Calculated properties

KAg₂SbS₄ (I4̄2m); the study of doping limits (r²SCAN, against HSE06's band edges); depth of the n-type pinning level below the bottom of the conduction band 0.50 eV
Ba₄Ag₃In (Pm); r2SCAN; net magnetization 0.00 Bohr magnetons per atom